First-principles data

When an m-HfO<sub>2</sub> (111) slab in vacuum (P21/c, 5 cation layers) (with 1 adsorbed HF per face in a 49 Å² surface unit cell) is calculated with one-shot HSE06 on r2SCAN+rVV10 orbitals and geometries (remark: not checked against measurements; sensitive to the arrangement of H; the k-mesh can miss a band edge), the ionisation energy (mean of both faces) is 8.39 eV, the electron affinity (mean of both faces) is 2.52 eV and the theoretical band gap (counting any surface states) is 5.87 eV.

We ran r2SCAN+rVV10 on a vacuum-separated ZrO<sub>2</sub> (100) slab containing 6 cation planes and constructed from the antipolar orthorhombic structure (space group Pbca) (indexed with a = 10.1 Å, b = 5.3 Å, c = 5.1 Å, 2 × (O → 2 F) per 27 Å² surface cell on each side) (remark: the same calculation in HSE06 missed its lab check; the k-mesh can miss a band edge) and found that its ionisation energy (from the bulk band edge, mean of both faces) is 8.09 eV.

When I41/amd TiO<sub>2</sub> (anatase) as a freestanding (110) slab 10 cation layers thick (clean surface) is calculated with HSE06 on r2SCAN+rVV10 geometries (remark: not checked against measurements; the k-mesh can miss a band edge), the ionisation energy (mean of both faces) is 8.00 eV, the electron affinity (mean of both faces) is 4.05 eV and the theoretical band gap (counting any surface states) is 3.95 eV.

When a free-standing (-111) film of 6 cation layers cut from monoclinic (P21/c) Hf0.5Zr0.5O2 (Hf and Zr in alternate planes, 2×1 cell, bare) is calculated with one-shot HSE06 on r2SCAN+rVV10 orbitals and geometries (remark: not checked against measurements; the k-mesh can miss a band edge), the ionisation energy (mean of both faces) is 7.58 eV, the electron affinity (mean of both faces) is 2.44 eV and the theoretical band gap (counting any surface states) is 5.14 eV.

When a free-standing (110) film of 3 cation layers cut from zinc blende (F-43m) AlN (Miller indices referred to a 4.4 × 4.4 × 4.4 Å cell, clean surface) is calculated with r2SCAN+rVV10 (remark: not checked against measurements; the k-mesh can miss a band edge), the ionisation energy (mean of both faces) is 5.33 eV, the electron affinity (mean of both faces) is 3.31 eV and the theoretical band gap (counting any surface states) is 2.03 eV.